thermal ALD growth of Ni$_{2}$Al$_{3}$ on the aluminum-terminated (10$\bar{1}$1) surface of Ni$_{2}$Al$_{3}$ by alternating exposures to Ni(PF$_{3}$)$_{4}$ (first) and Al(CH$_{3}$CH(CH$_{2}$)CH$_{3}$)3 (second), doses: 10 Pa for 2 s then 100 Pa for 10 s, with 5 s purges; a mean-field microkinetic model on RPBE//rev-vdW-DF2 (worse than guessing on published processes) (remark: this model missed its lab check; no growth of Ni2Al3; that may be false, as this functional puts deposition too far uphill); net Al atom uptake per ALD cycle at 400 °C 0.00 atoms/nm²; net Ni atom uptake per ALD cycle at 400 °C 0.00 atoms/nm²
thermal ALD cycle RuCl₄ → purge → AlH(CH₃)₂ → purge for RuAl on the Al/Ru-terminated (110) surface of RuAl, doses: 10 Pa for 2 s then 100 Pa for 10 s, with 5 s purges; a mean-field microkinetic model on rev-vdW-DF2 (worse than guessing on published processes) (remark: this model missed its lab check; growth from the precursor alone may be false; some by-products' volatility is assumed; saturation is unsure, as dense layers rebuild the surface; no growth of RuAl, with solid C favoured; that may be false, as this functional puts deposition too far uphill); net Al atom uptake per ALD cycle at 300 °C 0.00 atoms/nm²; net Ru atom uptake per ALD cycle at 300 °C 0.00 atoms/nm²
Co(iPr-DAD)2/Al(CH$_{3}$)$_{2}$Cl/H$_{2}$ thermal ALD process for CoAl on Al/Co-terminated CoAl(110), doses: 10 Pa for 2 s then 100 Pa for 10 s then 100 Pa for 10 s, with 5 s purges, iPr-dad: 1,4-diisopropyl-1,4-diazabutadiene; a mean-field microkinetic model on optB88-vdW//rev-vdW-DF2 (worse than guessing on published processes) (remark: this model missed its lab check; the model has no sink for the precursor's carbon, so any that stays limits growth; no growth of CoAl, with solid AlN favoured; that may be false, as this functional puts deposition too far uphill); net Al atom uptake per ALD cycle at 200 °C 0.046 atoms/nm²; net Co atom uptake per ALD cycle at 200 °C 0.046 atoms/nm²
thermal ALD of CuAl on Al/Cu-terminated η2-CuAl(001) (axes b < c < a) from [CuI]3, then AlH3(N(CH3)3), doses: 10 Pa for 2 s then 100 Pa for 10 s, with 5 s purges; a mean-field microkinetic model on rev-vdW-DF2 (worse than guessing on published processes) (remark: this model missed its lab check; growth may be false or begin too cold, as the functionals may put it too far downhill; growth from the precursor alone may be false; by-products leave only because the model's crowding weakens their binding; unlimited, CVD-like growth from an endless supply of gas, off the film's composition; the co-reactant alone keeps depositing its own metal); net Al atom uptake per ALD cycle at 300 °C 1e+07 atoms/nm²; net Cu atom uptake per ALD cycle at 300 °C 12000 atoms/nm²; net Al atom uptake per ALD cycle at 400 °C 1.1e+07 atoms/nm²; net Cu atom uptake per ALD cycle at 400 °C 130000 atoms/nm²
thermal ALD of ZrAl3 on Al-terminated D023-ZrAl3(110) from ZrCl4, then Al(C2H5)3, doses: 10 Pa for 2 s then 100 Pa for 10 s, with 5 s purges; a mean-field microkinetic model on RPBE//rev-vdW-DF2 (worse than guessing on published processes) (remark: this model missed its lab check; growth; the amount may depend on the film's assumed reach; the co-reactant alone keeps depositing its own metal); net Al atom uptake per ALD cycle at 400 °C 4.6 atoms/nm²; net Zr atom uptake per ALD cycle at 400 °C 1.5 atoms/nm²
thermal ALD of CuAl2 on Al/Cu-terminated θ-CuAl2(101) from [CuCl]3, then AlH3(N(CH3)3), doses: 10 Pa for 2 s then 100 Pa for 10 s, with 5 s purges; a mean-field microkinetic model on optB88-vdW//rev-vdW-DF2 (worse than guessing on published processes) (remark: this model missed its lab check; growth may be false or begin too cold, as the functionals may put it too far downhill; growth from the precursor alone may be false; some by-products' volatility is assumed; saturation is unsure, as dense layers rebuild the surface; unlimited, CVD-like growth from an endless supply of gas, off the film's composition; the amount may depend on the film's assumed reach; the co-reactant alone keeps depositing its own metal; the outcome rests on a by-product's vapour pressure, which is very unsure); net Al atom uptake per ALD cycle at 100 °C 440 atoms/nm²; net Cu atom uptake per ALD cycle at 100 °C 86 atoms/nm²
thermal (non-plasma) ALD process for NiAl on Al-terminated NiAl(100) with sequential allyl(cyclopentadienyl)nickel, AlCl₃ and H₂ exposures, doses: 10 Pa for 2 s then 100 Pa for 10 s then 100 Pa for 10 s, with 5 s purges; a mean-field microkinetic model on rev-vdW-DF2 (worse than guessing on published processes) (remark: this model missed its lab check; growth from the precursor alone may be false; the precursor already loosens a ligand as it lands; the model has no sink for the precursor's carbon, so any that stays limits growth; no growth of NiAl, with solid C favoured; that may be false, as this functional puts deposition too far uphill); net Al atom uptake per ALD cycle at 100 °C 0.00 atoms/nm²; net Ni atom uptake per ALD cycle at 100 °C 0.00 atoms/nm²; net Al atom uptake per ALD cycle at 200 °C 0.00 atoms/nm²; net Ni atom uptake per ALD cycle at 200 °C 0.00 atoms/nm²; net Al atom uptake per ALD cycle at 300 °C 0.068 atoms/nm²; net Ni atom uptake per ALD cycle at 300 °C 0.068 atoms/nm²